Computed values

Compound, Space group, System, Theory, Remark, Result
amorphous Ga-Zn oxide (Ga:Zn = 2:1), -, O atom (of those within 4 Å) whose 1s level changes most at an O vacancy holding one H (charge +1), LAK on r²SCAN geometries, such values missed their lab check; a learned potential made the glass; some sites include a lasting rearrangement of the glass, size of the quadrupole coupling C_Q of ¹⁷O (mean over the 8 sites where it's bonded to 3 Ga) 5.32 MHz; size of the quadrupole coupling C_Q of ¹⁷O (mean over the 4 sites where it's bonded to 1 Ga and 2 Zn) 4.73 MHz
ruthenium monosilicide (RuSi), "Pm-3m, No. 221", "V solute, rich limits set by the pure elements or spontaneous vacancies, ignoring other compounds", RPBE on r²SCAN geometries, the same calculation in r2SCAN missed its lab check; the lone guest isn't fully relaxed; this route is in doubt, "equilibrium activation energy of diffusion by Ru vacancies, from its most stable site (Ru-rich) 4.40 eV; equilibrium activation energy of diffusion by Ru vacancies, from its most stable site (Si-rich) 3.72 eV"
reaction of adsorbed Rh(CH2CHCH2)3 with adsorbed O to give adsorbed Rh(CH2CHCH2)2 and adsorbed CH2CHCH2O on Rh(111) pre-covered with 10.2 O atoms per nm², -, 1.57 nm² cell, harmonic transition-state theory on rev-vdW-DF2, "this method missed its lab check on clean surfaces' barriers; an adsorbed state may be short-lived; only an estimate, as no saddle converged; may be too fast, as any rise to the separated fragments isn't counted", "log10 of the forward rate constant in s⁻¹ (200 °C, per site at unit coverages) 1.2; log10 of the forward rate constant in s⁻¹ (300 °C, per site at unit coverages) 3.4; log10 of the forward rate constant in s⁻¹ (400 °C, per site at unit coverages) 4.9"
H-terminated Si(110) (one H per surface Si atom), -, "etch step F2(g) → F (on the site's neighbour Si) + F (on the site's own Si), with the surface's Si-Si (the named bond) parted (the first reaction of F2 near the Si-Si chain bond of (*Si)(*SiH)2SiH), 1.25 nm² cell", HSE06-D3(BJ)//r²SCAN+rVV10, not checked against measurements, reaction energy (from the separated reactants to the product) -6.67 eV
AlBrI3 on Al-terminated ZrAl3(110) with the ZrAl₃-type (D0₂₃) structure, -, -, RPBE//rev-vdW-DF2, "the same calculation in rev-vdW-DF2 missed its lab check; some starts fell apart, so it may be short-lived", "formation energy (against Al(s), HBr(g), HI(g) and H2(g)) -4.79 eV"
"WO2(OH)–OWO2OH + H2O (aqueous W–O cleavage, WO3 cluster model)", -, "no further explicit waters, etchant at 1 mol/L, hydrolysis", LC-ωPBE-D3(BJ)/SMD//B3LYP-D4, "this method missed its lab check; includes the metal's uptake of water; the metal may hold too few waters; forms with a further bridge, which can be much lower, were left out", "Gibbs energy of the reactant complex relative to the separated reactants (25 °C) 1.5 kJ/mol; Gibbs energy of the transition state relative to the separated reactants (W-O breaks, 25 °C) 27.8 kJ/mol; Gibbs energy of the product complex relative to the separated reactants (25 °C) 24.7 kJ/mol"
"Mo/o-Hf0.5Zr0.5O2/Mo stack in short circuit ((001)-oriented Pca2_1 film, (110)-oriented metal)", -, "8 cation planes thick, ordered alloy, bcc Mo strained to fit the film, abrupt single-domain model, polarization counted from cubic fluorite, with 1/2 O removed and 1/2 N added for each outermost cation at its top interface, polarized away from the top interface", LDA on r²SCAN+rVV10 geometries, not checked against measurements, out-of-plane electric field in the film (negative if it opposes the polarization) 0.4 MV/cm
first intermediate on the Si–N cleavage pathway for HF2⁻ attack on the SiN_x model cluster Si(NH2)2(OH)-NHSiH3 in water, -, "2 further explicit waters, etchant at 1 mol/L, associative path; at this point: adduct", B3LYP-D4/C-PCM, -, Si-N distance (bond to the leaving group) 1.739 Å; Si-F distance (new bond) 1.721 Å; angle between the new bond and the bond to the leaving group 90 degrees
aqueous-phase scission of the germanium–silicon bond in GeH(SiH3)2-SiH3 (a molecular model for SiGe) by the NH2O⁻ ion, -, "3 further explicit waters, etchant at 1 mol/L, direct path with no adduct", B3LYP-D4/C-PCM, this method missed its lab check; ωB97M-V's barriers for Ge and SiGe are far above those from measured etch rates, Gibbs energy rise at 25 °C (between the two points that set ωB97M-V's barrier) 142.7 kJ/mol
gas-phase abstraction Ru(C2H5)Cp(CO)2 + O → Ru(C2H4)Cp(CO)2 + OH, -, -, PBE0-D3(BJ)//ωB97X-D3(BJ), the same calculation in ωB97M-V missed its lab check on transition metals' reaction enthalpies, reaction enthalpy at 298 K -55.2 kJ/mol
dicobalt hexacarbonyl tert-butylacetylene adsorbed on amorphous HfO2 with 6.7 F per nm², -, "coverage 0.84 per nm², intact", rev-vdW-DF2//r²SCAN+rVV10, "not checked against measurements; one small patch, and a learned potential made the glass; the surface is metastable, as it has a lower form", adsorption energy (negative if bound) -1.10 eV
rutile SnO2, P42/mnm, "Mn on Sn's site, charge -1, spin 2, about C2h symmetry, nucleus: O with 1 Mn at 1.95 Å and 2 Sn at 2.07 to 2.08 Å, 1.95 Å from the atom with the most spin, mean of 2 alike", HSE06, -, principal ¹⁷O hyperfine value (smallest in size) -0.87 MHz; principal ¹⁷O hyperfine value (middle in size) 1.50 MHz; principal ¹⁷O hyperfine value (largest in size) 6.07 MHz; core-polarization part of the isotropic ¹⁷O hyperfine coupling -0.84 MHz
cubic yttrium(III) oxide, -, "Ni at the Y position (NiY), charge -1, spin 1, on the Y site with 6 O at a mean 2.28 Å, about S6 symmetry, nucleus: O with 3 Y at 2.22 to 2.29 Å and 1 Ni at 2.24 Å, 2.24 Å from the atom with the most spin, mean of 6 alike", r²SCAN on HSE06 geometries, -, quadrupole coupling eQVzz/h of ¹⁷O -2.59 MHz; net spin on the atom (in its Voronoi cell) 0.044 electrons
hafnium zirconate (HfZrO4), "Pc, No. 7", "C–Si complex (CO–SiHf), polar orthorhombic phase, Hf and Zr in alternate (001) planes, charge -2, at a 4-fold site of O, C1 symmetry, local vibrational mode: the highest of 3", r2SCAN, "its lab check passed, but had no case like this; the structure may be metastable in r2SCAN", harmonic wavenumber 903 cm-1; harmonic wavenumber (³⁰Si in place of ²⁸Si at the defect's Si) 899 cm-1; harmonic wavenumber (¹³C in place of ¹²C at the defect's C) 880 cm-1; harmonic wavenumber (¹⁸O in place of ¹⁶O at an O 1.70 Å from the defect's Si) 896 cm-1
polar Pca2₁ HfO2 containing Sc on 6.25% of cation sites together with compensating O-site vacancies on 1.56% of O sites, -, "clamped to the polar phase's (001) plane at +1% biaxial strain, in its own lowest orientation, one quasi-random Hf30Sc2O63 cell", r²SCAN+rVV10, not checked against measurements, shortest edge of the pseudocubic cell 4.995 Å; middle edge of the pseudocubic cell 5.069 Å; longest edge of the pseudocubic cell 5.276 Å
molybdenum (Mo), "Im-3m, No. 229", "C_i-F_Mo defect pair (F off-center), 108-site supercell, 2.32 Å apart, sharing no host neighbours, C beside 5 Mo, F beside 3 Mo", r2SCAN, -, change in the relaxation volume on pairing -2.7 Å³; largest displacement of a host atom 0.32 Å; Bader charge of C -1.27 e; shortest C-Mo distance 2.05 Å; Bader charge of F -0.77 e; shortest F-Mo distance 2.07 Å
OH-terminated m-ZrO2(-111) (4.5 bridging OH nm⁻²), -, "C atom (bonded to H and 2 C; one of 4 alike) of intact adsorbed HfCp2Cl2, coverage 0.75 per nm²", PBEsol ΔSCF on r²SCAN+rVV10 geometries, "not checked against measurements; partly dissociated, with a bond stretched by over 18%; at best metastable, as a reacted form is lower; a bond of the surface opens", "core-level C 1s binding-energy shift (relative to C bonded to H, 2 C and Hf in gaseous HfCp2Cl2) -2.32 eV"
Ti, P63/mmc, "(1 1 -2 11) surface, unreconstructed, vicinal to (0001)", PBEsol, not checked against measurements, work function 3.9 eV
reaction of HF with TaO(OH)2–OTaO(OH)2 (model compound for Ta2O5) that cleaves the Ta–O linkage in aqueous solution, -, "2 further explicit waters, etchant at 1 mol/L, a path on which the metal first binds the new group", LC-ωPBE-D3(BJ)/SMD//B3LYP-D4, "this method missed its lab check; the vibrations don't confirm a saddle; the metal has fewer neighbors than in many solids, so may react far more easily than its film; the metal may hold too few waters; ωB97M-V's barriers on metals are below measured ones; forms with a further bridge, which can be much lower, were left out", "Gibbs energy barrier at 25 °C (largest rise from the reactants or any minimum reached first) 67.4 kJ/mol; log10 of the Eyring rate per bond in s⁻¹ (25 °C, 1 mol/L of etchant) 1.0"
β-Ga2O3, C2/m, "Ir on Ga's site, in its lowest form at each charge", HSE06, the supercell may bias an open shell's anisotropy; not checked against measurements, "slope of the formation energy with tensile biaxial strain in the (001) plane (charge +2, Fermi level at the valence band top) -47 meV/%; slope of the formation energy with tensile strain under uniaxial stress along [100] (charge +2, Fermi level at the valence band top) 16 meV/%"
aluminium nitride (AlN), -, "Hf–H complex (Hf_Al–H_i), charge +1, spin 1/2, about Cs symmetry, nucleus: N with 4 Al at 1.90 to 1.92 Å and 1 H at 2.05 Å, 2.05 Å from the atom with the most spin, mean of 2 alike", PBEsol on HSE06 geometries, this charge is never the stable one, isotropic ¹⁴N hyperfine coupling a 11.0 MHz; axial ¹⁴N hyperfine coupling b (A∥ = a + 2b) 4.25 MHz; quadrupole coupling eQVzz/h of ¹⁴N 0.38 MHz; net spin on the atom (in its Voronoi cell) 0.081 electrons
reaction [CH3][N]1[SiH]2[N]([CH3])[C]12[CH3]* → cyclo[C(CH3)(NCH3)N(CH3)SiH]* on Ni/Si-terminated NiSi(010) (axes b < a < c), -, -, harmonic transition-state theory on rev-vdW-DF2, this method missed its lab check on barriers; a pose with a barely broken bond is lower; it probably has a faster way to split; further bonds break past the saddle, log10 of the forward rate constant in s⁻¹ (200 °C) 8.8; log10 of the forward rate constant in s⁻¹ (300 °C) 9.7; log10 of the forward rate constant in s⁻¹ (400 °C) 10.3
a-In–Ga–Zn–O with cation ratio In:Ga:Zn = 10:1:1, -, "O atom (bonded to 2 In and 1 Ga; 3.88 Å from the defect) at interstitial H (charge +1; as a hydroxyl; nearest metals In at 2.5 Å, In at 2.6 Å, In at 2.6 Å, In at 2.7 Å and In at 3.2 Å)", LAK on r²SCAN geometries, such values missed their lab check; a learned potential made the glass, quadrupole coupling C_Q of ¹⁷O 3.90 MHz
"initially bare Ge(100), with buckled dimers (p(2×2)), then modified (added HCl: 6.3 per nm²)", -, "recoil ejection of Cl from the surface, kick along the outward normal to the Cl atom, which has 1 Cl-Ge bond to the surface and is outermost, 1.28 nm² cell at 0 K", r²SCAN+rVV10 on r²SCAN geometries, the same calculation in r2SCAN missed its lab check on differences between elements' cohesive energies, frozen-atom removal energy (to take neutral Cl far away with every atom frozen) 3.87 eV